{"compound": "α-cristobalite SiO2(101) with a single-silanol density of 4.9 nm⁻²", "system": "loss peak (mostly the O-H stretch of OH bonded to Hf; the lower in wavenumber of 2 such) in the infrared difference spectrum (after less before, reacting groups only, field normal to the surface, 20 cm-1 line width) of the step Hf-O-H* + Ti(OMe)4 → Hf-O-Ti(OMe)3* + MeOH (earlier: HfCl4 binds at O-H and loses Cl as HCl, then H2O replaces the grafted group's Cl with OH, releasing HCl (three times)), in-plane cell area of 1.6 nm²", "method": "r2SCAN+rVV10", "remark": "such values missed their lab check in r2SCAN+rVV10; the product may have lower forms", "harmonic wavenumber [1/cm]": 3807}
{"compound": "bare α-Al2O3(0001)", "system": "band of the symmetric C-H stretch of CH3 bonded to Si (2 modes per cell) at the reacting site after the step SiMe3Cl → SiMe3* + Cl*, 1.4 nm² cell", "method": "rev-vdW-DF2", "remark": "such values missed their lab check in r2SCAN+rVV10; other bonds also changed, which the equation doesn't show; the product may have lower forms", "intensity-weighted band centre (harmonic) [1/cm]": 2934}
{"compound": "otherwise H-passivated Si(001)-(2×1) surface", "system": "band of the symmetric B-H stretch of BH2 bonded to two Si (one mode per cell) at the reacting site after the step BH3(g) → BH2* + H* (at neighbouring atoms of two dimers in one row (bare Si and bare Si)), in-plane cell area of 2.4 nm²", "method": "rev-vdW-DF2", "remark": "the product may have lower forms", "harmonic wavenumber [1/cm]": 2482}
{"compound": "(-111) facet of monoclinic HfO2 hydroxylated to 2.3 terminal and 2.3 bridging OH sites per nm²", "system": "band of the bend of OH bonded to two Hf (the lower in wavenumber of 2 such; 2 modes per cell) at the reacting site before the step O-H* + MoOCl4 → O-MoOCl3* + HCl, in-plane cell area of 1.3 nm²", "method": "r2SCAN+rVV10", "remark": "such values missed their lab check in r2SCAN+rVV10; other bonds also changed, which the equation doesn't show", "intensity-weighted band centre (harmonic) [1/cm]": 936, "harmonic frequency with H replaced by D [1/cm]": 679}